Computed values

r2SCAN gives the (20-1) yttrium oxysulfate surface in C2/c (outermost layer 2 O, subsurface O) an energy of occupied surface states above the valence band maximum of 0.34 eV, an E_CBM − ESS (lowest unoccupied surface state) of 0.21 eV and a half the trace of the surface stress tensor (tensile positive) of 2.6 N/m.